DFT results

amorphous InGaZnO$_{4}$, O atom (neighbours Ga at 1.82 Å (which has 4 O), Zn at 1.95 Å (4 O), In at 2.12 Å (6 O); 3.06 Å from the defect) at an O vacancy holding one H (charge -1; as H on metal; the missing O was bonded to 1 In and 3 Ga; nearest metals Ga at 2.0 Å, Ga at 2.2 Å, Ga at 2.5 Å, In at 2.5 Å and In at 2.9 Å)
functional: LAK on r2SCAN geometries
remark: such values missed their lab check; a learned potential made the glass; metals trap two of the electrons, and in HSE06 such forms are almost never as stable as charge +1
¹⁷O quadrupole coupling constant (C_Q): 3.74 MHz
asymmetry η$_{Q}$ of the quadrupole coupling tensor: 0.25